* CrSi2-type NbGe2(10-10) grown on orthorhombic Ba2ZnSb2(010): r2SCAN+rVV10 (remark: this method failed a lab check: work of separation) work of separation per unit area 1.08 J/m²
* rhombohedral CaPtF6(01-12) grown on orthorhombic LaYO3(110): r2SCAN+rVV10 work of separation per unit area 0.94 J/m², d_min (film–substrate) 2.15 angstrom, interfacial dipole energy 2.28 eV